Simulation summary

α-Al$_{2}$O$_{3}$, point defect Mo$_{\mathrm{Al}}$, charge +2, spin 1/2, about C1 symmetry, nucleus: Al with 6 O at 1.85 to 1.98 Å, 3.57 Å from the atom with the most spin
functional: HSE06
remark: the isotropic part lacks core polarization
principal ²⁷Al hyperfine coupling of smallest magnitude: 6.55 MHz
principal ²⁷Al hyperfine coupling of second-largest magnitude: 6.68 MHz
principal ²⁷Al hyperfine coupling of largest magnitude: 9.64 MHz

wurtzite AlN, point defect Pd$_{\mathrm{Al}}$, charge -2, spin 1/2, about Cs symmetry, nucleus: Al with 4 N at 1.81 to 1.91 Å, 3.2 Å from the atom with the most spin
functional: HSE06
remark: the isotropic part lacks core polarization
principal ²⁷Al hyperfine coupling of smallest magnitude: 1.98 MHz
principal ²⁷Al hyperfine coupling of second-largest magnitude: 2.60 MHz
principal ²⁷Al hyperfine coupling of largest magnitude: 3.78 MHz